DFT results

When an In atom (neighbours O at 2.06, 2.06, 2.21, 2.23 and 2.23 Å; nearest metal Zn at 3.14 Å; 5.02 Å from the defect) at an O vacancy (charge +1; the missing O was bonded to 2 Ga and 1 Zn; nearest metals Ga at 1.6 Å, Ga at 1.8 Å, Zn at 2.0 Å, Zn at 3.1 Å and Ga at 3.7 Å) in InGaZnO₄ in a low-density amorphous state at 5.24 g/cm³ is calculated with HSE06 on r2SCAN geometries (remark: a learned potential made the glass; this form is never the stable one in HSE06), the N_s↑ − N_s↓ in the atom's PAW sphere is 0.001 electrons, the p-projected spin density integrated over the atomic PAW sphere is 0.001 electrons and the on-site d spin population (PAW sphere) is 0.001 electrons.
We ran HSE06 on r2SCAN geometries on a Zn atom (neighbours O at 1.90, 1.97, 1.98 and 2.01 Å; nearest metal Ga at 3.07 Å; 4.41 Å from the defect) at an O vacancy (charge +1; the missing O was bonded to 2 Ga and 1 Zn; nearest metals Ga at 1.6 Å, Zn at 2.0 Å, Ga at 2.5 Å, Zn at 2.9 Å and Ga at 3.1 Å) in a-Ga-Zn-O (cation ratio Ga:Zn = 2:1) (remark: a learned potential made the glass; this form is never the stable one in HSE06) and found that its N_s↑ − N_s↓ in the atom's PAW sphere is 0.003 electrons, its p-projected spin density integrated over the atomic PAW sphere is 0.002 electrons and its on-site d spin population (PAW sphere) is 0.000 electrons.
When an H atom (neighbours Ga at 1.59 Å (which has 4 O); nearest O at 2.53 and 2.57 Å) at an O vacancy holding one H (charge 0; as H on metal; the missing O was bonded to 3 Ga; nearest metals Ga at 1.6 Å, Ga at 1.7 Å, Ga at 1.9 Å, Zn at 3.2 Å and Ga at 3.3 Å) in amorphous Ga-Zn oxide (Ga:Zn = 5:1) is calculated with HSE06 on r2SCAN geometries (remark: a learned potential made the glass; this form is never the stable one in HSE06), the N_s↑ − N_s↓ in the atom's PAW sphere is 0.003 electrons.
When an In atom (neighbours O at 2.06, 2.09, 2.10, 2.14 and 2.22 Å; nearest metal Ga at 3.13 Å; 2.52 Å from the defect) at interstitial H (charge 0; as H on metal; nearest metals Ga at 2.1 Å, Ga at 2.5 Å, In at 2.5 Å, Ga at 2.6 Å and Ga at 3.1 Å) in a-In-Ga-O (cation ratio In:Ga = 1:2) is calculated with LAK on r2SCAN geometries (remark: a learned potential made the glass; this form is never the stable one in HSE06), the N_s↑ − N_s↓ in the atom's PAW sphere is -0.004 electrons, the p-projected spin density integrated over the atomic PAW sphere is -0.004 electrons and the on-site d spin population (PAW sphere) is 0.001 electrons.
When an O atom (neighbours Ga at 1.86 Å (which has 4 O), Ga at 1.89 Å (5 O), In at 2.15 Å (4 O); 5.02 Å from the defect) at an O vacancy holding one H (charge 0; as H on metal; the missing O was bonded to 3 Ga; nearest metals Ga at 1.7 Å, Ga at 1.9 Å, Ga at 2.2 Å, In at 3.1 Å and Ga at 3.4 Å) in a-In-Ga-O (cation ratio In:Ga = 1:5) is calculated with LAK on r2SCAN geometries (remark: a learned potential made the glass; this form is never the stable one in HSE06), the N_s↑ − N_s↓ in the atom's PAW sphere is 0.010 electrons and the p-projected spin density integrated over the atomic PAW sphere is 0.068 electrons.
When an In atom (neighbours O at 2.02, 2.05, 2.09 and 2.14 Å; nearest metal In at 3.14 Å; 2.15 Å from the defect) at an O vacancy (charge +1; the missing O was bonded to 4 In; nearest metals In at 2.2 Å, In at 2.2 Å, In at 2.3 Å, In at 2.3 Å and Ga at 3.8 Å) in a-In–Ga–Zn–O with cation ratio In:Ga:Zn = 3:1:1 is calculated with HSE06 on r2SCAN geometries (remark: a learned potential made the glass; it may ionize in a larger cell; this form is never the stable one in HSE06), the N_s↑ − N_s↓ in the atom's PAW sphere is 0.004 electrons, the p-projected spin density integrated over the atomic PAW sphere is 0.002 electrons and the on-site d spin population (PAW sphere) is 0.003 electrons.
We ran r2SCAN on an O atom (neighbours Zn at 1.96 Å (which has 5 O), In at 2.19 Å (5 O), In at 2.22 Å (6 O), In at 2.41 Å (5 O); 2.69 Å from the defect) at interstitial H (charge 0; as H on metal; nearest metals In at 2.4 Å, Zn at 2.7 Å, Zn at 2.8 Å, Zn at 3.0 Å and In at 3.1 Å) in a-In–Ga–Zn–O with cation ratio In:Ga:Zn = 3:1:2 (remark: a learned potential made the glass; the structure isn't a minimum in HSE06; this form is never the stable one in HSE06) and found that its N_s↑ − N_s↓ in the atom's PAW sphere is 0.001 electrons and its p-projected spin density integrated over the atomic PAW sphere is 0.050 electrons.
When an O atom (neighbours Ga at 1.88 Å (which has 4 O), In at 2.08 Å (6 O), In at 2.16 Å (5 O); 3.24 Å from the defect) at an O vacancy holding two H (charge +1; as H2; the missing O was bonded to 1 In, 2 Ga and 1 Zn; nearest metals Ga at 2.1 Å, Ga at 2.3 Å, In at 2.4 Å, Zn at 2.8 Å and Ga at 3.4 Å) in a-In–Ga–Zn–O with cation ratio In:Ga:Zn = 2:3:1 is calculated with HSE06 on r2SCAN geometries (remark: a learned potential made the glass; this form is never the stable one in HSE06), the N_s↑ − N_s↓ in the atom's PAW sphere is 0.012 electrons and the p-projected spin density integrated over the atomic PAW sphere is 0.041 electrons.
We ran HSE06 on r2SCAN geometries on an O atom (neighbours Ga at 1.90 Å (which has 3 O), Zn at 1.97 Å (4 O), Zn at 2.02 Å (4 O), Zn at 2.05 Å (4 O); 2.77 Å from the defect) at an O vacancy (charge +1; the missing O was bonded to 1 Ga and 3 Zn; nearest metals Ga at 1.7 Å, Zn at 1.8 Å, Zn at 2.6 Å, Zn at 2.6 Å and Zn at 3.5 Å) in a-Ga-Zn-O (cation ratio Ga:Zn = 1:2) (remark: a learned potential made the glass; this form is never the stable one in HSE06) and found that its N_s↑ − N_s↓ in the atom's PAW sphere is 0.008 electrons and its p-projected spin density integrated over the atomic PAW sphere is 0.058 electrons.
We ran r2SCAN on an O atom (neighbours Ga at 1.86 Å (which has 4 O), In at 2.10 Å (5 O), In at 2.11 Å (4 O); 3.51 Å from the defect) at an O vacancy (charge +1; the missing O was bonded to 1 In, 1 Ga and 2 Zn; nearest metals Zn at 1.8 Å, In at 2.0 Å, Zn at 2.3 Å, Ga at 2.5 Å and Zn at 3.2 Å) in a-In–Ga–Zn–O with cation ratio In:Ga:Zn = 1:1:2 (remark: a learned potential made the glass; it may ionize in a larger cell; this form is never the stable one in HSE06) and found that its N_s↑ − N_s↓ in the atom's PAW sphere is 0.007 electrons and its p-projected spin density integrated over the atomic PAW sphere is 0.042 electrons.
We ran r2SCAN on an In atom (neighbours O at 2.02, 2.03, 2.08 and 2.12 Å; nearest metal Zn at 3.11 Å; 2.03 Å from the defect) at an O vacancy (charge +1; the missing O was bonded to 1 In, 1 Ga and 2 Zn; nearest metals Ga at 1.8 Å, In at 2.0 Å, Zn at 2.1 Å, Zn at 2.1 Å and Zn at 3.5 Å) in a-In–Ga–Zn–O with cation ratio In:Ga:Zn = 1:3:6 (remark: a learned potential made the glass; this form is never the stable one in HSE06) and found that its N_s↑ − N_s↓ in the atom's PAW sphere is 0.009 electrons, its p-projected spin density integrated over the atomic PAW sphere is 0.008 electrons and its on-site d spin population (PAW sphere) is 0.007 electrons.
When an O atom (neighbours Ga at 1.87 Å (which has 3 O), Ga at 1.88 Å (5 O), Zn at 2.26 Å (5 O), Zn at 2.37 Å (5 O); 2.94 Å from the defect) at an O vacancy holding one H (charge 0; as H on metal; the missing O was bonded to 1 In and 2 Ga; nearest metals Ga at 1.6 Å, Ga at 1.9 Å, In at 2.5 Å, Zn at 3.3 Å and In at 3.5 Å) in a-In–Ga–Zn–O with cation ratio In:Ga:Zn = 1:3:2 is calculated with r2SCAN (remark: a learned potential made the glass; it may ionize in a larger cell; this form is never the stable one in HSE06), the N_s↑ − N_s↓ in the atom's PAW sphere is 0.008 electrons and the p-projected spin density integrated over the atomic PAW sphere is 0.037 electrons.
We ran r2SCAN on an O atom (neighbours Zn at 1.99 Å (which has 4 O), In at 2.13 Å (4 O), In at 2.26 Å (6 O), In at 2.38 Å (5 O); 2.69 Å from the defect) at interstitial H (charge 0; as H on metal; nearest metals In at 1.9 Å, Ga at 2.5 Å, In at 3.0 Å, Zn at 3.2 Å and In at 3.3 Å) in a-In–Ga–Zn–O with cation ratio In:Ga:Zn = 2:1:1 (remark: a learned potential made the glass; the structure isn't a minimum in HSE06; this form is never the stable one in HSE06) and found that its N_s↑ − N_s↓ in the atom's PAW sphere is 0.003 electrons and its p-projected spin density integrated over the atomic PAW sphere is 0.146 electrons.
We ran HSE06 on r2SCAN geometries on a Ga atom (neighbours O at 1.86, 1.89, 2.01 and 2.27 Å; nearest metal Zn at 3.00 Å; 1.81 Å from the defect) with the most spin in its sphere at an O vacancy holding one H (charge 0; as H on metal; the missing O was bonded to 2 Ga and 1 Zn; nearest metals Ga at 1.8 Å, Ga at 2.0 Å, Zn at 2.1 Å, Ga at 2.9 Å and Ga at 3.6 Å) in amorphous In-Ga-Zn oxide (In:Ga:Zn = 1:4:1) (remark: a learned potential made the glass; it may ionize in a larger cell; this form is never the stable one in HSE06) and found that its N_s↑ − N_s↓ in the atom's PAW sphere is 0.200 electrons, its p-projected spin density integrated over the atomic PAW sphere is 0.108 electrons and its on-site d spin population (PAW sphere) is 0.003 electrons.
When a Ga atom (neighbours O at 1.83, 1.83, 1.86 and 1.88 Å; nearest metal Ga at 2.87 Å; 3.99 Å from the defect) at interstitial H (charge 0; as a hydroxyl; nearest metals Ga at 2.1 Å, Ga at 2.5 Å, Ga at 2.6 Å, Ga at 3.0 Å and Ga at 3.0 Å) in amorphous Ga2O3 is calculated with HSE06 on r2SCAN geometries (remark: a learned potential made the glass; it may ionize in a larger cell; this form is never the stable one in HSE06), the N_s↑ − N_s↓ in the atom's PAW sphere is 0.004 electrons, the p-projected spin density integrated over the atomic PAW sphere is 0.002 electrons and the on-site d spin population (PAW sphere) is 0.001 electrons.
When an O atom (neighbours Ga at 1.87 Å (which has 4 O), Zn at 1.90 Å (3 O), Zn at 2.01 Å (5 O), Zn at 2.20 Å (5 O); 3.04 Å from the defect) at an O vacancy (charge +1; the missing O was bonded to 4 Zn; nearest metals Zn at 1.8 Å, Zn at 1.9 Å, Zn at 2.0 Å, Zn at 2.4 Å and Zn at 3.1 Å) in amorphous Ga-Zn oxide (Ga:Zn = 1:5) is calculated with HSE06 on r2SCAN geometries (remark: a learned potential made the glass; this form is never the stable one in HSE06), the N_s↑ − N_s↓ in the atom's PAW sphere is 0.004 electrons and the p-projected spin density integrated over the atomic PAW sphere is 0.047 electrons.
We ran HSE06 on r2SCAN geometries on an O atom (neighbours Ga at 1.92 Å (which has 3 O), In at 2.16 Å (5 O), Zn at 2.19 Å (5 O), In at 2.32 Å (6 O); 3.04 Å from the defect) at an O vacancy holding one H (charge 0; as H on metal; the missing O was bonded to 2 In, 1 Ga and 1 Zn; nearest metals Ga at 1.9 Å, In at 2.4 Å, Zn at 2.5 Å, In at 2.6 Å and In at 3.6 Å) in a-In–Ga–Zn–O with cation ratio In:Ga:Zn = 3:2:1 (remark: a learned potential made the glass; it may ionize in a larger cell; this form is never the stable one in HSE06) and found that its N_s↑ − N_s↓ in the atom's PAW sphere is 0.004 electrons and its p-projected spin density integrated over the atomic PAW sphere is 0.034 electrons.
We ran LAK on r2SCAN geometries on an In atom (neighbours O at 2.05, 2.14, 2.14 and 2.29 Å; nearest metal Ga at 3.18 Å; 1.88 Å from the defect) with the most spin in its sphere at an O vacancy (charge +1; the missing O was bonded to 3 In; nearest metals In at 1.9 Å, In at 2.2 Å, In at 2.3 Å, Ga at 3.0 Å and Zn at 3.1 Å) in amorphous In-Ga-Zn oxide (In:Ga:Zn = 4:2:3) (remark: a learned potential made the glass; it may ionize in a larger cell; this form is never the stable one in HSE06) and found that its N_s↑ − N_s↓ in the atom's PAW sphere is 0.076 electrons, its p-projected spin density integrated over the atomic PAW sphere is 0.069 electrons and its on-site d spin population (PAW sphere) is 0.006 electrons.
We ran HSE06 on r2SCAN geometries on an In atom (neighbours O at 2.09, 2.09, 2.10 and 2.19 Å; nearest metal Zn at 2.99 Å; 2.03 Å from the defect) with the most spin in its sphere at an O vacancy (charge +1; the missing O was bonded to 2 In and 2 Zn; nearest metals In at 2.0 Å, Zn at 2.1 Å, In at 2.2 Å, Zn at 2.9 Å and Zn at 3.5 Å) in a-In-Zn-O (cation ratio In:Zn = 1:2) (remark: a learned potential made the glass; it may ionize in a larger cell; this form is never the stable one in HSE06) and found that its N_s↑ − N_s↓ in the atom's PAW sphere is 0.048 electrons, its p-projected spin density integrated over the atomic PAW sphere is 0.039 electrons and its on-site d spin population (PAW sphere) is 0.011 electrons.
We ran r2SCAN on a Zn atom (neighbours O at 1.89, 1.95 and 1.99 Å; nearest metal Zn at 2.89 Å; 1.95 Å from the defect) at an O vacancy (charge +1; the missing O was bonded to 1 In and 3 Zn; nearest metals Zn at 1.7 Å, Zn at 1.9 Å, In at 2.1 Å, Zn at 2.5 Å and Ga at 3.6 Å) in a-In–Ga–Zn–O with cation ratio In:Ga:Zn = 1:1:4 (remark: a learned potential made the glass; it may ionize in a larger cell; this form is never the stable one in HSE06) and found that its N_s↑ − N_s↓ in the atom's PAW sphere is 0.019 electrons, its p-projected spin density integrated over the atomic PAW sphere is 0.024 electrons and its on-site d spin population (PAW sphere) is 0.011 electrons.
We ran r2SCAN on an O atom (neighbours Zn at 2.11 Å (which has 4 O), In at 2.14 Å (5 O), In at 2.15 Å (4 O), In at 2.17 Å (6 O); 2.61 Å from the defect) at an O vacancy (charge +1; the missing O was bonded to 1 In and 3 Zn; nearest metals Zn at 1.8 Å, In at 2.0 Å, Zn at 2.5 Å, Zn at 2.8 Å and Zn at 3.7 Å) in a-In–Ga–Zn–O with cation ratio In:Ga:Zn = 5:1:6 (remark: a learned potential made the glass; it may ionize in a larger cell; this form is never the stable one in HSE06) and found that its N_s↑ − N_s↓ in the atom's PAW sphere is 0.008 electrons and its p-projected spin density integrated over the atomic PAW sphere is 0.064 electrons.
We ran LAK on r2SCAN geometries on an O atom (neighbours Ga at 1.82 Å (which has 4 O), In at 2.21 Å (4 O), In at 2.24 Å (6 O); 4.9 Å from the defect) at an O vacancy holding one H (charge 0; as H on metal; the missing O was bonded to 1 In and 2 Ga; nearest metals Ga at 1.9 Å, Ga at 1.9 Å, Zn at 3.0 Å, Ga at 3.1 Å and Ga at 3.2 Å) in a-In–Ga–Zn–O with cation ratio In:Ga:Zn = 1:2:1 (remark: a learned potential made the glass; this form is never the stable one in HSE06) and found that its N_s↑ − N_s↓ in the atom's PAW sphere is 0.007 electrons and its p-projected spin density integrated over the atomic PAW sphere is 0.050 electrons.